DFT results

slab model of the orthorhombic Pca21 ZrO₂ (001) surface (free-standing, 6 cation layers), polar axis c, with 1 HCl taken up on each face per 27 Å² cell, faces named by its polarization as cut
functional: r²SCAN+rVV10
remark: not checked against measurements; the film left that phase as it relaxed, and what it became depends on the search
slab energy in excess of the bulk crystal and free HCl at 0 K, divided by the total area of both surfaces: 0.440 J/m^2
energy with respect to the bulk monoclinic (P21/c) phase and isolated HCl at 0 K: 156.8 meV per cation